{"compound": "KCaCdBr5", "space_group": "C2/c", "method": "r2SCAN+rVV10", "minimum cadmium–bromine bond distance d_min [Å]": 2.59, "minimum calcium–bromine bond distance d_min [Å]": 2.79, "minimum potassium–bromine bond distance d_min [Å]": 3.24}
{"compound": "Cu3AuS2", "space_group": "P1", "method": "DFT-r2SCAN", "energy spacing of the two uppermost valence bands [eV]": 0.52}
{"compound": "CaLa4Mg", "space_group": "P4/mmm", "method": "DFT-r2SCAN", "stiffness coefficient c11 [GPa]": 42.6, "stiffness coefficient c12 [GPa]": 4.9, "stiffness coefficient c13 [GPa]": 21.3, "stiffness coefficient c33 [GPa]": 31.7, "stiffness coefficient c44 [GPa]": 25.0, "stiffness coefficient c66 [GPa]": 12.8}
{"compound": "YPdAu2", "space_group": "Fmmm", "method": "DFT-r2SCAN", "hyperbolic window width [eV]": 0.00, "interband ε2 averaged over 800–2500 nm": 20}